Calculated properties

Crystal  Space group  Theory  Excess of the least direct gap over the band gap by DD-r2SCANH [eV]
Mg2ZnTeO6  P-1  DD-r2SCANH with spin-orbit coupling  0.04
WMgCa₂O₆  R3  DD-r2SCANH with spin-orbit coupling  0.05
antifluorite Rb₂O  -  DD-r2SCANH with spin-orbit coupling  0.71
Ca2TiO4  Pbca  DD-r2SCANH  0.02
cotunnite-type ThS₂  -  DD-r2SCANH with spin-orbit coupling  0.00
Ca2Mg(BO3)2  C2/m  DD-r2SCANH  0.04
CdBi₂PbO₆  R3  DD-r2SCANH with spin-orbit coupling  0.04
Li2HfI6  R-3  DD-r2SCANH with spin-orbit coupling  0.09
hexagonal La₂O₃  P3̄m1  DD-r2SCANH with spin-orbit coupling  0.13
PbI₂  Fd3̄m  DD-r2SCANH with spin-orbit coupling  0.21
layered LiRhO2  R-3m  DD-r2SCANH with spin-orbit coupling  0.03
AuCsF₃  I4/mmm  DD-r2SCANH with spin-orbit coupling  0.02